Formula	System	Functional	Remark	Result
adsorbate-free Cu(110) surface	ordered monolayer of the carboxylic acid C7H6O2 (R-COOH → RCOO* + ½ H2, R = phenyl), 3.19 × 10¹⁴ molecules/cm², 2 per cell	rev-vdW-DF2	-	mean number of bonds to the surface 3.5 per molecule; mean bond length from the molecule's O to the surface's Cu 2.04 Å; mean bond length from the molecule's C to the surface's Cu 2.40 Å
4H-SiC(0001), with one OH on each top Si atom	ordered monolayer of the aminosilane C6H17NSi (O-H* + R-SiMe2(NMe2) → O-SiMe2R* + HNMe2, R = ethyl), 2.44 molecules per nm², 1 per cell	rev-vdW-DF2	on the hexagonally stacked one of this polytype's two terraces	mean number of bonds to the surface 1 per molecule; bond length from the molecule's Si to the surface's O 1.68 Å